First-principles data

## diamond cubic Si in Fd-3m, interstitial Ti, charge +1, spin 3/2, about Td symmetry, nucleus: Si with 4 Si at 2.36 Å, 6.1 Å from the atom with the most spin, mean of 24 alike
HSE results
remark: the isotropic part lacks core polarization
²⁹Si principal hyperfine coupling constant (smallest in magnitude): -1.44 MHz
middle principal silicon-29 HFC value by magnitude: -1.57 MHz
largest-magnitude principal value of the ²⁹Si hyperfine tensor: -2.07 MHz